Simulation summary

When defect structure 270135 in CdTe (Δn_Cl = +2, Δn_Te = −3, q = +2) is calculated with PBEsol, the energy relative to the starting structure is -0.44 eV.
We ran PBEsol on ZrO2: monoclinic ZrO2 with 2 O, 1 Si and 1 H added, and 1 Zr removed, in charge state −1, structure 968a96 and found that its energy relative to the starting structure is -1.00 eV.
When HfO2: polar orthorhombic HfO2 with 1 Sr and 2 H added, and 1 Hf and 1 O removed, in charge state +1, structure d0305c is calculated with PBEsol, the energy relative to the starting structure is -1.00 eV.
When Si: the Si(001) surface with 2 Br and 1 H added, and 2 Si removed, structure ddee91 is calculated with PBEsol, the energy relative to the starting structure is -2.00 eV.
We ran PBEsol on SiC: 4H-SiC with 4 C and 1 H added, structure d24aa3 and found that its energy relative to the starting structure is 0.92 eV.
When GaN: GaN with 2 Mg, 1 O and 2 H added, and 2 Ga and 1 N removed, in charge state −1, structure ff5120 is calculated with PBEsol, the energy relative to the starting structure is -1.18 eV.
We ran PBEsol on Ge: the Ge(001) surface with 3 P and 3 H added, structure 03e4b9 and found that its energy relative to the starting structure is 0.23 eV.
When Ru: the Ru(0001) surface with 1 Cu, 1 O and 1 H added, structure 2b9a32 is calculated with PBEsol, the energy relative to the starting structure is -2.11 eV.
We ran PBEsol on TiN: the TiN(001) surface with 2 O and 1 H added, and 1 N removed, structure ea1185 and found that its energy relative to the starting structure is 0.14 eV.
We ran PBEsol on MoS2: monolayer MoS2 with 2 C and 2 H added, and 2 S removed, structure c31b6c and found that its energy relative to the starting structure is -0.25 eV.
When AlN: AlN with 1 C, 1 Si and 2 H added, and 1 Al and 1 N removed, structure 7d8719 is calculated with PBEsol, the energy relative to the starting structure is -0.51 eV.
When Al2O3: α-Al2O3 with 1 Al and 1 H added, in charge state +2, structure dd9214 is calculated with PBEsol, the energy relative to the starting structure is -2.35 eV.